Calculated properties

Formula	Space group	Functional	Remark	Total magnetic moment per atom [Bohr magnetons per atom]
ScSrF5	C2/c, No. 15	r2SCAN meta-GGA	-	0.0
Zn3Cu2Ni	P-3m1, No. 164	r2SCAN meta-GGA	-	0.0
Ir2PaNa	Fm-3m, No. 225	r2SCAN meta-GGA	-	0.0
AgTmSe2	P2_12_12_1, No. 19	r2SCAN meta-GGA	4f moments left out	0.0
Pd5AgTe2	I4/mmm	r2SCAN+rVV10	-	0.0
B2CN2	R3m, No. 160	r2SCAN meta-GGA	-	0.0
pre-perovskite lead titanate	-	r2SCAN+rVV10	-	0.0
Na3RhCl6 (sodium hexachlororhodate(III))	P-31c, No. 163	r2SCAN meta-GGA	-	0.0